Calculated properties

* ZnSe (F-43m) with P on 3.12% of the Se sites (6.9×10²⁰ cm⁻³), periodic array of neutral dopants, at the undoped r2SCAN lattice: r²SCAN (remark: the same calculation in HSE06 missed its lab check) SOC correction to m*_opt for the undoped host with rigid bands filled to the same hole density 22 %